Simulation summary

Ba2CrNbO6 (space group P63/mmc)
functional: r²SCAN
formation energy: -3.06 eV per atom

Zr3Ti3N (space group Fd-3m), start: PBEsol
functional: G₀W₀@PBEsol
lifetime of electrons at 2 eV by G0W0 from PBEsol: 3.8 fs
inelastic mean free path of electrons at 2 eV by G0W0 from PBEsol: 0.6 nm
lifetime of holes at 2 eV by G0W0 from PBEsol: 1.7 fs
inelastic mean free path of holes at 2 eV by G0W0 from PBEsol: 0.3 nm
inelastic mean free path of electrons at 5 eV by G0W0 from PBEsol: 0.2 nm